DFT results

ordered RhPdCd0.5Zn1.5 [P4/mmm] / HSE06 / calculated band gap: 0.00 eV